We ran transition-state theory on RPBE with r2SCAN+rVV10's prefactor on a single Mo adatom on the Cu_0.75Ge_0.25 top layer of Cu(111) (remark: not checked against measurements; the added element's arrangement is assumed) and found that its rate per path of hopping in the easiest direction (25 °C) is 1.7e+10 s⁻¹ and its rate per path of hopping in the easiest direction (100 °C) is 4.5e+10 s⁻¹.

We ran transition-state theory on PBEsol with r2SCAN+rVV10's prefactor on a single Mo adatom on two layers of pseudomorphic Pt on Ru(0001) (remark: not checked against measurements; the adatom is metastable, as it's lower once it enters or rearranges the surface; functionals disagree on its spin; the added element's arrangement is assumed; only a scale, as the barrier is under 3 kT) and found that its rate per path of hopping in the easiest direction (400 °C) is 1.4e+11 s⁻¹.